DFT results

crystal & space group & system & method & remark & result \\
\hline
tetragonal RaSr$_{3}$Ti$_{4}$O$_{12}$ & P4/mmm, tetragonal & - & r2SCAN meta-GGA & - & field gradient Vzz (Ra) 5.03 ×10²¹ V/m²; field gradient's asymmetry (Ra) 0.00 \\
KEuPS4 & Pnma & - & r2SCAN+rVV10 shifted to the HSE06 gap & - & refractive index at long wavelengths 2.09; electronic permittivity 4.37; refractive index at 589 nm 2.22; birefringence at long wavelengths 0.055; birefringence at 589 nm 0.121; onset of direct absorption at 1 per μm 2.32 eV \\
RbPdNp2S4 & Cmcm & 237Np Mössbauer spectrum & r2SCAN meta-GGA & - & isomer shift against NpAl2 (Np) 17 mm/s \\
orthorhombic BaPbPdF$_{6}$ & Aea2, orthorhombic & - & r2SCAN meta-GGA & - & electrons per atom (filled shells, Ba 5p) 5.9; band centre from the valence band top (filled shells, Ba 5p) -10.73 eV; electrons per atom (filled shells, Pb 6s) 1.9; band centre from the valence band top (filled shells, Pb 6s) -5.60 eV; electrons per atom (filled shells, Pb 6p) 0.6; band centre from the valence band top (filled shells, Pb 6p) -4.41 eV \\
Sr4AuN2 & Cmcm & - & r2SCAN+rVV10 & - & interband ε2 (3 eV) 4.7; interband ε2 (5 eV) 4.4 \\
monoclinic Zn$_{2}$HfF$_{8}$ & C2/m, monoclinic & - & r2SCAN meta-GGA & - & field gradient Vzz (Zn) 3.56 ×10²¹ V/m²; field gradient's asymmetry (Zn) 0.90; quadrupole coupling size (Zn) 10.5 MHz; highest NQR line (Zn) 2.82 MHz; field gradient Vzz (Hf) 20.0 ×10²¹ V/m²; field gradient's asymmetry (Hf) 0.05 \\
MgCdBr4 & R-3m & - & r2SCAN+rVV10 & - & energy above hull 5 meV/atom; cohesive energy 2.89 eV/atom; density 4.56 g/cm³ \\
monoclinic Cs$_{2}$Co$_{2}$PaO$_{6}$ & P2$_{1}$/m, monoclinic & - & HSE06 hybrid DFT & - & theoretical band gap 2.42 eV \\
Ca2Pt4Ga3Sn & P-4m2 & - & r2SCAN meta-GGA & metallic, and in good metals electrons carry most of the heat & bulk over shear modulus 3.86; longitudinal sound speed 3.91 km/s; transverse sound speed 1.71 km/s; mean sound speed 1.94 km/s; Debye temperature 215 K; minimum lattice thermal conductivity 0.57 W/(m K) \\
monoclinic Cs$_{2}$BaCo$_{2}$O$_{6}$ & C2/m, monoclinic & - & r2SCAN+U & - & formation energy -1.50 eV/atom \\
tetragonal LaAu$_{4}$Al$_{4}$ & P4$_{2}$/nmc, tetragonal & - & r2SCAN meta-GGA & - & field gradient Vzz (La) -7.45 ×10²¹ V/m²; field gradient's asymmetry (La) 0.00; quadrupole coupling size (La) 37.1 MHz; highest NQR line (La) 7.95 MHz; field gradient Vzz (Al) 0.85 ×10²¹ V/m²; field gradient's asymmetry (Al) 0.15 \\
Ba2In3Ga5 & P-4m2 & - & r2SCAN meta-GGA & - & interband ε2 (0.5 eV) 50; interband ε2 (0.75 eV) 42; interband ε2 (1 eV) 29; interband ε2 (1.25 eV) 26; interband ε2 (1.5 eV) 27; interband ε2 (2 eV) 24 \\
Y6Te2Se & C2/m & - & r2SCAN+rVV10 & - & volume 27.9 Å³/atom \\
orthorhombic MgTi$_{5}$Pt$_{6}$ & Immm, orthorhombic & - & r2SCAN meta-GGA & - & mean Bader basin volume (Mg) 5.1 Å³; mean Bader basin volume (Ti) 9.8 Å³; mean Bader basin volume (Pt) 21.8 Å³ \\
CoPd & R-3m & - & r2SCAN meta-GGA & - & interband ε2 (0.5 eV) 42; interband ε2 (0.75 eV) 39; interband ε2 (1 eV) 38; interband ε2 (1.25 eV) 40; interband ε2 (1.5 eV) 30; interband ε2 (2 eV) 22 \\
tetragonal Sc$_{4}$ZrGa$_{5}$ & P4/mmm, tetragonal & - & r2SCAN meta-GGA & - & mean interband ε2 from 800 to 2500 nm 27 \\